DFT results

## monoclinic ZrO2 [P21/c, No. 14], Zr-site vacancy (V_Zr)
PBE0 results
remark: the host may rearrange around v_Zr(-1); v_Zr can rearrange into a lower defect
metastable transition level ε(1-/2-) measured from the VBM: 2.45 eV

## θ-Al2O3, F incorporated on the O sublattice (F_O)
r2SCAN results
metastable transition level ε(1+/0) measured from the VBM: 5.46 eV
metastable acceptor ionization energy (0/1-): 5.13 eV